Computed values

ScPdZnAl (space group F-43m, No. 216) by PW91 (remark: without LO-TO splitting) -> highest zone-center phonon frequency 260 cm⁻¹
Cd4HfSnO8 (space group P2/m, No. 10) by MACE-MPA-0 (machine-learned potential) (remark: without LO-TO splitting) -> highest zone-center phonon frequency 618 cm⁻¹
cubic strontium fluoride, +2% biaxial strain in (110), no Poisson relaxation by PBE+D3(BJ)+SOC (remark: without LO-TO splitting) -> highest zone-center phonon frequency 281 cm⁻¹ [measured: unstrained SrF2 (fluorite, Fm-3m): highest zone-centre phonon = 383 cm⁻¹ (300 K)]
Mg2CdZnO4 (space group P4mm) by GGA-PBEsol (remark: without LO-TO splitting) -> highest zone-center phonon frequency 561 cm⁻¹
HfSi5C5Sn (space group P3m1, No. 156) by PET-OMat-S (machine-learned potential) (remark: without LO-TO splitting) -> highest zone-center phonon frequency 957 cm⁻¹
K3AgCr2O8 (space group P-3m1, No. 164) by SevenNet-0 (machine-learned potential) (remark: without LO-TO splitting) -> highest zone-center phonon frequency 937 cm⁻¹
WCo3PtPd3 (space group P-4m2, No. 115) by EAM (force field) (remark: without LO-TO splitting) -> highest zone-center phonon frequency 243 cm⁻¹
AgTlTe (space group Pnma, No. 62) by GGA-PBEsol (remark: without LO-TO splitting) -> highest zone-center phonon frequency 142 cm⁻¹
IrSi (space group F-43m), at 12 GPa by MACE-MPA-0 (machine-learned potential) (remark: without LO-TO splitting) -> highest zone-center phonon frequency 429 cm⁻¹
PbSnSeTe (space group R3m), at 3 GPa by GGA-PBE (remark: without LO-TO splitting) -> highest zone-center phonon frequency 129 cm⁻¹
TiNbAl6 (space group P4/mmm) by PET-OMat-S (machine-learned potential) (remark: without LO-TO splitting) -> highest zone-center phonon frequency 350 cm⁻¹
RuNiSi2 (space group P21) by SevenNet-l3i5 (machine-learned potential) (remark: without LO-TO splitting) -> highest zone-center phonon frequency 394 cm⁻¹
Ti2GaAl (space group Cmmm, No. 65), +1.5% uniaxial deformation along [010] by r²SCAN (remark: without LO-TO splitting) -> highest zone-center phonon frequency 342 cm⁻¹
PbSi4C5 (space group R3m), -3.6% biaxial strain in the (0001) plane, other dimensions held by PET-OMat-S (machine-learned potential) (remark: without LO-TO splitting) -> highest zone-center phonon frequency 946 cm⁻¹
TiRuIr2O8 (space group Pmmm, No. 47) by MACE-MPA-0 (machine-learned potential) (remark: without LO-TO splitting) -> highest zone-center phonon frequency 674 cm⁻¹
Ga2AlSb3 (space group P3m1, No. 156), biaxial ε_∥ = +2%, (10-10) plane by PET-MAD-S 1.6 (machine-learned potential) (remark: without LO-TO splitting) -> highest zone-center phonon frequency 316 cm⁻¹
Lu2GaAlO6 (space group R3) by MACE-MPA-0 (machine-learned potential) (remark: without LO-TO splitting) -> highest zone-center phonon frequency 657 cm⁻¹
TaTe2 (space group R-3m) by r2SCAN+rVV10 (remark: without LO-TO splitting) -> highest zone-center phonon frequency 220 cm⁻¹
Ga2AlP3 (space group I-4m2), -0.8% biaxial strain in the (001) plane by PET-MAD-S 1.6 (machine-learned potential) (remark: without LO-TO splitting) -> highest zone-center phonon frequency 448 cm⁻¹
CdHgSeTe (space group I-4m2) by Stillinger-Weber (force field) (remark: without LO-TO splitting) -> highest zone-center phonon frequency 229 cm⁻¹
ZrSnS4 (space group P2/m) by LDA (remark: without LO-TO splitting) -> highest zone-center phonon frequency 335 cm⁻¹
Sc2AlN3 (space group R3, No. 146), using the Ga2AlN3 cell parameters by GGA-PBE (remark: without LO-TO splitting) -> highest zone-center phonon frequency 770 cm⁻¹
fct iron platinum, biaxial ε_∥ = +1%, (001) plane by PET-OMat-S (machine-learned potential) (remark: without LO-TO splitting) -> highest zone-center phonon frequency 241 cm⁻¹
Cs2WBr3I3 (space group R3m) by SevenNet-l3i5 (machine-learned potential) (remark: without LO-TO splitting) -> highest zone-center phonon frequency 192 cm⁻¹
MgZnO2 (space group P4/mmm, No. 123), biaxial ε_∥ = -0.75%, (100) plane by GGA-PBE (remark: without LO-TO splitting) -> highest zone-center phonon frequency 497 cm⁻¹
Ge7C (space group P-43m, No. 215) by PET-MAD-S 1.6 (machine-learned potential) (remark: without LO-TO splitting) -> highest zone-center phonon frequency 512 cm⁻¹
MgAl (space group R-3m), -2% uniaxial strain along [1-100] by GGA-PBEsol (remark: without LO-TO splitting) -> highest zone-center phonon frequency 306 cm⁻¹
RbPbIClBr (space group Pmmm, No. 47) by PET-MAD-S 1.6 (machine-learned potential) (remark: without LO-TO splitting) -> highest zone-center phonon frequency 139 cm⁻¹
Ti3Al3C5 (space group P63/mmc, No. 194) by GGA-PBEsol (remark: without LO-TO splitting) -> highest zone-center phonon frequency 936 cm⁻¹
δ′-niobium nitride by r²SCAN (remark: without LO-TO splitting) -> highest zone-center phonon frequency 664 cm⁻¹
HfVN2 (space group P-6m2) by PET-OMAD-S (machine-learned potential) (remark: without LO-TO splitting) -> highest zone-center phonon frequency 676 cm⁻¹
TiHfCN (space group P4/mmm, No. 123) by optB88-vdW (remark: without LO-TO splitting) -> highest zone-center phonon frequency 593 cm⁻¹